Calculated properties

PaOSeCl [R3m]
functional: r²SCAN+rVV10
theoretical minimum direct band gap: 1.64 eV
theoretical electronic band gap E_g with SOC included: 1.14 eV

MgS2O7 [P-1], point defect H_{i}
functional: HSE06
(1+/1-) thermodynamic transition level above the valence band edge: 3.40 eV
(1+/1-) thermodynamic transition level below the conduction band edge: 4.47 eV